Calculated properties

Task: estimate the r2SCAN+U result for triclinic CoMn$_{2}$O$_{12}$P$_{3}$ (P-1, no. 2).
Answer: C11 244 GPa, C12 111 GPa, C13 103 GPa, C22 256 GPa, C23 101 GPa and C33 206 GPa

Task: estimate the DFT (r2SCAN) result for triclinic BaIrO$_{4}$ (P-1, no. 2).
Answer: C45 4.2 GPa, C46 -1.5 GPa and C56 5.4 GPa

Task: estimate the DFT (r2SCAN) result for monoclinic AuGe$_{4}$Pt$_{2}$ (C2/m, no. 12) (remark: elastically unstable).
Answer: C11 148 GPa, C12 109 GPa, C13 89.7 GPa, C22 142 GPa, C23 75.9 GPa and C33 237 GPa

Q: What does r2SCAN+rVV10 give for orthorhombic In$_{4}$S$_{3}$ (Pnnm, no. 58)?
A: The C44 is 26.4 GPa, the C55 is 18.4 GPa and the C66 is 20.6 GPa.

Q: What does r2SCAN+U give for monoclinic Ca$_{2}$Mn$_{3}$O$_{12}$Sr$_{2}$Ti (Pm, no. 6)?
A: The C11 is 314 GPa, the C12 is 130 GPa, the C13 is 127 GPa, the C22 is 311 GPa, the C23 is 116 GPa and the C33 is 321 GPa.

Task: estimate the DFT (r2SCAN) result for orthorhombic Ba$_{8}$CaMg$_{2}$ (Immm, no. 71).
Answer: C44 4.8 GPa, C55 8.5 GPa and C66 5.0 GPa

Task: estimate the DFT (r2SCAN) result for orthorhombic Ca$_{2}$GaNiRh (Imm2, no. 44).
Answer: C44 23.7 GPa, C55 46.8 GPa and C66 30.3 GPa

Task: estimate the DFT (r2SCAN) result for Cu2HgSnS4 (I-42m).
Answer: C11 91.2 GPa, C12 61.6 GPa, C13 61.0 GPa, C33 90.6 GPa, C44 32.6 GPa and C66 38.2 GPa